non-crystalline Al₂O₃ with 7.2 surface OH groups per square nanometer, bis(ethylcyclopentadienyl)ruthenium adsorbed on a full inhibitor layer of (dimethylamino)trimethylsilane (bound by SiMe3(NMe2) + H* → SiC3H9* + C2H7N; 2.7 per nm²), less one molecule per cell,, supercell area of 1.11 nm²; ωB97M-V//r2SCAN+rVV10 (remark: not checked against measurements; one patch of a glass that a learned potential made; the slab has a lower form); non-dissociative adsorption energy (negative if bound) -1.07 eV
bare (0001) face of ruthenium, (cyclopentadienyl)tris(dimethylamido)hafnium adsorbed on a full inhibitor layer of ethanol (bound by EtOH → C2H5O* + ½ H2; 5.7 per nm²), supercell area of 1.57 nm²; rev-vdW-DF2//r2SCAN+rVV10 (remark: not checked against measurements); non-dissociative adsorption energy (negative if bound) -0.55 eV
amorphous SiO2 with 4.1 OH per nm², RuO4 adsorbed, 1.45 nm² cell; rev-vdW-DF2//r2SCAN+rVV10 (remark: not checked against measurements; one patch of a glass that a learned potential made; the slab has a lower form); non-dissociative adsorption energy (negative if bound) -0.49 eV
pristine TiN(100), H2 adsorbed, supercell area of 1.16 nm²; r2SCAN+rVV10 (remark: not checked against measurements); non-dissociative adsorption energy (negative if bound) -0.18 eV